DFT results

wurtzite boron monophosphide in P63mc, no. 186, (0001) in-plane biaxial strain of -1% by DFT-PBEsol => strain energy 3.523 meV/atom, avg. in-plane stress (+ = tension) -4.923 GPa
chalcopyrite ZnGeSb2 in I-42d, -3% biaxial strain in the (001) plane by DFT (LDA) => strain energy 14.48 meV/atom, avg. in-plane stress (+ = tension) -2.955 GPa
ordered Hg0.2Zn0.8Se0.4Te0.6 in R3m, no. 160, -2.4% [11-20] uniaxial strain by DFT-PBEsol => strain energy 2.719 meV/atom, uniaxial stress (+ tensile, − compressive) -1.420 GPa
ordered In0.5Ga0.5S0.5Se0.5 in R3m, no. 160, (0001) in-plane biaxial strain of -3%, no out-of-plane cell relaxation by PET-OMat-S+D3(BJ) (machine-learned potential) => strain energy 16.02 meV/atom, avg. in-plane stress (+ = tension) -3.646 GPa
ordered ZrSi0.5Ge0.5O4 in I-4m2, no. 119, (110) in-plane biaxial strain of +2%, no out-of-plane cell relaxation by rigid-ion Morse (force field) => strain energy 14.27 meV/atom, avg. in-plane stress (+ = tension) 9.559 GPa
carborundum (SiC) in C2/m, no. 12, -3.6% [100] uniaxial strain, lateral dimensions fixed by PBE0 => strain energy 21.31 meV/atom, uniaxial stress (+ tensile, − compressive) -18.07 GPa
Mg2HgZn5Se8 in P3m1, +1.5% uniaxial strain along [11-20] by DFT-PBEsol => strain energy 1.000 meV/atom, uniaxial stress (+ tensile, − compressive) 0.879 GPa
wurtzite gallium(III) arsenide in P63mc, no. 186, strained +2.25% in shear between [0001] and [11-20] by PET-MAD-S 1.6 (machine-learned potential) => strain energy 1.181 meV/atom, σ_shear 0.743 GPa
ordered Si0.75Ge0.25TeI in P1, no. 1, (010) in-plane biaxial strain of -1.5% by r2SCAN+D3(BJ) => strain energy 1.467 meV/atom, avg. in-plane stress (+ = tension) -0.449 GPa
MgMoN2 in P63/mmc, +2% uniaxial strain along [0001] by DFT-PBEsol => strain energy 5.808 meV/atom, uniaxial stress (+ tensile, − compressive) 9.899 GPa
GaCuRhTi in F-43m, no. 216, (111) in-plane biaxial strain of -2.4% by PET-OMat-S (machine-learned potential) => strain energy 13.60 meV/atom, avg. in-plane stress (+ = tension) -6.497 GPa
Mn4GaAl in Cmmm, -2.4% biaxial strain in the (001) plane by PET-OMat-S (machine-learned potential) => strain energy 17.08 meV/atom, avg. in-plane stress (+ = tension) -10.58 GPa
rock salt calcia, strained +5.4% in shear between [110] and [001] by r2SCAN-L => strain energy 9.940 meV/atom, σ_shear 4.275 GPa
Sr2Sb2O2S3 in C2/m, -2.4% biaxial strain in the (001) plane by r2SCAN+rVV10 => strain energy 9.925 meV/atom, avg. in-plane stress (+ = tension) -3.185 GPa
Zn3Be2Se4Te in R3m, no. 160, (11-20) in-plane biaxial strain of -3%, no out-of-plane cell relaxation by SevenNet-0+D3(BJ) (machine-learned potential) => strain energy 19.08 meV/atom, avg. in-plane stress (+ = tension) -5.013 GPa
ordered In0.5Ga0.5Te in P3m1, no. 156, (0001) in-plane biaxial strain of +2.4% by rVV10 => strain energy 7.363 meV/atom, avg. in-plane stress (+ = tension) 1.381 GPa
ordered Mg0.4Zn0.6Te in I-4m2, no. 119, +1.5% [110] uniaxial strain, lateral dimensions fixed by r2SCAN+D4 => strain energy 1.281 meV/atom, uniaxial stress (+ tensile, − compressive) 0.899 GPa
ordered Si0.5Ge0.25Sn0.25 in Fmm2, no. 42, +0.5% [001] uniaxial strain by OFR2 => strain energy -0.225 meV/atom, uniaxial stress (+ tensile, − compressive) 0.446 GPa
Ruddlesden-Popper Sr2TiO4 in I4/mmm, +1.2% shear strain between [110] and [001] by rigid-ion Morse (force field) => strain energy 0.304 meV/atom, σ_shear 0.617 GPa
NbYN2 in P63/mmc, no. 194, (0001) in-plane biaxial strain of +1.5% by mBEEF => strain energy 8.171 meV/atom, avg. in-plane stress (+ = tension) 7.566 GPa
fluorite calcium difluoride, +1.5% [110] uniaxial strain by DFT-PBEsol => strain energy 0.886 meV/atom, uniaxial stress (+ tensile, − compressive) 1.422 GPa
WKCsO2F4 in Cm, no. 8, (001) in-plane biaxial strain of +3% by PET-OMat-S (machine-learned potential) (remark: doubtful: it relaxed to a cell whose proportions differ from the given one's by over 8%) => strain energy 3.744 meV/atom, avg. in-plane stress (+ = tension) 0.822 GPa
CdPb6STe6 in R3m, no. 160, (0001) in-plane biaxial strain of +0.75% by MACE-MPA-0 (machine-learned potential) => strain energy 0.680 meV/atom, avg. in-plane stress (+ = tension) 0.436 GPa
ZnCs4P2 in R-3m, no. 166, (0001) in-plane biaxial strain of -1.6% by DFT (r2SCAN) => strain energy 2.347 meV/atom, avg. in-plane stress (+ = tension) -0.560 GPa
SrBa2Cl6 in P-62m, no. 189, strained +3% in shear between [1-100] and [0001] by r2SCAN+D3(BJ)-ATM => strain energy 1.676 meV/atom, σ_shear 0.650 GPa
ordered CdSe0.6Te0.4 in Imm2, no. 44, (010) in-plane biaxial strain of -1.6% by DFT (r2SCAN) => strain energy 3.538 meV/atom, avg. in-plane stress (+ = tension) -1.132 GPa
zhangpeishanite (BaFCl), strained +2.4% in shear between [001] and [110] by DFT-PBEsol => strain energy 0.832 meV/atom, σ_shear 0.494 GPa
ordered Ga0.75Al0.25P0.5Sb0.5 in P3m1, no. 156, +2% [11-20] uniaxial strain, lateral dimensions fixed by PET-OMat-S (machine-learned potential) => strain energy 2.982 meV/atom, uniaxial stress (+ tensile, − compressive) 1.853 GPa
ordered Al1.5Ga0.5O3 in Pc, no. 7, +1% [010] uniaxial strain by DFT-PBEsol => strain energy 1.001 meV/atom, uniaxial stress (+ tensile, − compressive) 3.688 GPa
thallium(I) hexafluoroarsenate (TlAsF6) in R-3, no. 148, (11-20) in-plane biaxial strain of +3% by DFT-PBEsol => strain energy 2.188 meV/atom, avg. in-plane stress (+ = tension) 0.661 GPa
lithium hexachlorohafnate (Li2HfCl6) in R-3, no. 148, -2% [11-20] uniaxial strain by PET-OMat-S+D3(BJ) (machine-learned potential) => strain energy 1.261 meV/atom, uniaxial stress (+ tensile, − compressive) -0.923 GPa
ordered Mo0.25W0.75 in Immm, no. 71, (010) in-plane biaxial strain of -1% by EAM (force field) => strain energy 5.428 meV/atom, avg. in-plane stress (+ = tension) -5.585 GPa